First-principles data

## Si, Ti interstitial, charge +2, spin 1, about C3v symmetry, nucleus: Si with 4 Si at 2.34 to 2.47 Å and 1 Ti at 2.48 Å, 2.48 Å from the atom with the most spin, mean of 3 alike
PBEsol on HSE06 geometries results
remark: the isotropic part lacks core polarization
²⁹Si isotropic hf coupling (Axx + Ayy + Azz)/3: -5.20 MHz
A_dip(²⁹Si) (A∥ = A_iso + 2A_dip): -0.72 MHz